Simulation summary

GGA-PBEsol predicts that Cu2ZnSiS4 (space group Pmn21) (-3.6% biaxial strain in the (001) plane, other dimensions held) has a calculated Eg^dir of 1.693 eV. Experimentally, unstrained Cu2ZnSiS4 (wurtz-stannite, Pmn21) has a smallest direct gap of 3.32 eV (300 K).
r²SCAN gives cubic O₆TeW (space group #225) a calculated Eg^dir of 2.143 eV.